Crystal & Space group & System & Theory & Remark & Surface formation energy [J/m2] \\
\hline
ZnAlSbTe(001) surface & Pmm2 & - & r2SCAN+rVV10 & may be polar & 0.66 \\
Mg6Au & Cmcm & (113) surface & r²SCAN & - & 0.85 \\
thallium hexafluoroantimonate(101̄0) surface & R3̄ & - & r2SCAN+rVV10 & - & 0.24 \\
ScMgSbTe(101̄3) surface & P6₃mc & - & r2SCAN+rVV10 & may be polar & 0.78 \\
Zr₂Fe₃Ge(112̄2) surface & P6₃/mmc & - & r²SCAN & - & 2.17 \\
β′-AgZn(210) surface & - & - & r²SCAN & - & 1.11 \\
Ta6Nb5 & C2/m & (10-1) surface & r2SCAN+rVV10 & - & 2.89 \\
AcGaN & R-3m & (11-20) surface & r2SCAN+rVV10 & - & 1.12 \\